With DFT-r2SCAN, we obtain for Pd5C3Bi in C2 a ΔE vs. competing phases of 28 meV/atom and a DOS at the Fermi level of 0.39 per eV per atom.
Calculations on Sc3O5 in P1 with DFT-r2SCAN yield a ΔE vs. competing phases of 92 meV/atom and an energy of cohesion of 6.81 eV per atom.
With DFT-r2SCAN, we obtain for Cu4GeO4 in C2/m a ΔE vs. competing phases of 40 meV/atom and an energy of cohesion of 4.33 eV per atom.
Calculations on Hf2SnO6 in P21/c with r2SCAN+rVV10 yield a ΔE vs. competing phases of 31 meV/atom and an energy of cohesion of 6.97 eV per atom.
Calculations on PtGaSi2 in P-3m1 with DFT-r2SCAN yield a ΔE vs. competing phases of 31 meV/atom.
Calculations on Na2WTcO6 in P21/c with r2SCAN+U yield a ΔE vs. competing phases of 13 meV/atom.
Calculations on NiAl2GeO6 in R3 with r2SCAN+U yield a ΔE vs. competing phases of 52 meV/atom.
Calculations on Ti5FeSb3 in P63/mcm with DFT-r2SCAN yield a ΔE vs. competing phases of -1 meV/atom.